* V_O–2H complex near the interface of SiO2 on the polar GaN faces, a-SiO2/GaN(000-1) N-face, interface 2, 1.4 Å into the a-SiO2: TASK (remark: one site in one model; includes a wider rearrangement of the stack; the same calculation in HSE06 missed its lab check) transition level above valence band of GaN (+2/0) 1.87 eV
* interstitial H atom near the interface of Al0.5Ga0.5N strained in-plane to GaN(0001), 0.1 Å into the Al0.5Ga0.5N from interface 2, the N face, (000-1), of GaN against Al0.5Ga0.5N, bonded to 1 Ga + 1 N at charge +1, bonded to 2 Al + 1 Ga at charge -1: HISS (remark: one site in one model; a metastable level in HSE06; the same calculation in HSE06 missed its lab check) transition level above valence band of GaN (0/-1) 2.10 eV
* interstitial H atom near the interface of Al2SiO5 with GaN(0001), 2.5 Å into the amorphous Al2SiO5 from interface 1, the Ga face, (0001), of GaN against Al2SiO5, bonded to 1 O at charge +1, bonded to 1 Al + 1 Si at charge -1: HISS (remark: one site in one model; one charge is only metastable; the same calculation in HSE06 missed its lab check) transition level above valence band of GaN (+1/0) 5.70 eV
* V_Ga near the Al2O3/GaN(0001) interface, distance from interface 1 3.4 Å, within GaN, (0001) Ga-face in contact with Al2O3: HISS (remark: one site in one model; the defect moves or rebonds away from this site; includes a wider rearrangement of the stack; the same calculation in HSE06 missed its lab check) transition level above valence band of GaN (+4/+3) 0.79 eV, transition level above valence band of GaN (+3/+2) 1.52 eV, transition level above valence band of GaN (+2/-3) 2.24 eV
* nitrogen vacancy near the interface of (0001)-oriented GaN with HfO2, 1.5 Å into the GaN from interface 1 (Ga-face (0001) GaN against HfO2), site bonded to 4 Ga: hybrid DFT (HSE06) (remark: one site in one model; one charge is only metastable; the defect moves or rebonds away from this site; includes a wider rearrangement of the stack; this method missed its lab check) transition level above valence band of GaN (+1/0) 4.71 eV, transition level below conduction band of GaN (+1/0) -1.50 eV, transition level above valence band of amorphous HfO2 (+1/0) 5.77 eV, transition level below conduction band of amorphous HfO2 (+1/0) -0.22 eV, transition level above valence band of GaN (+1/-1) 3.67 eV, transition level below conduction band of GaN (+1/-1) -0.46 eV
* Al vacancy near the pseudomorphic Al0.25Ga0.75N/GaN(0001) interface, 6.1-Å depth in Al0.25Ga0.75N relative to interface 2, where Al0.25Ga0.75N meets the (000-1) N-face of GaN, 4 bonds to N: TASK (remark: one site in one model; not converged with the cell's size; the same calculation in HSE06 missed its lab check) transition level above valence band of GaN (-2/-3) 1.60 eV
* an N vacancy with added 2 H near the interface of Si3N4 on the polar faces of GaN, 6.0 Å into the GaN from interface 2, the N face, (000-1), of GaN against Si3N4: hybrid DFT (HSE06) (remark: one site in one model; this method missed its lab check) transition level above valence band of GaN (+1/-1) 3.17 eV